Calculations on PH2F3 [Cmcm, No. 63] with rVV10 (remark: doubtful: two programs disagree under rVV10) yield a volume per atom of 11 Å3/atom.
With SevenNet-l3i5 (machine-learned potential), we obtain for HfTiGe [I4/mmm] an E_f of -0.7 eV/atom.
With DFT (LDA), we obtain for Sn2O3 [R-3] (+1.2% biaxial strain in the (0001) plane) (remark: doubtful: it relaxed to a cell whose proportions differ from the given one's by over 8%) a softest optical mode frequency at q = 0 (negative if unstable) of 109.5 cm-1.
Calculations on Nb4CN [I-4m2, No. 119] with OFR2 yield a density of states within about 0.2 eV of the Fermi energy of 0.778 states/eV per atom.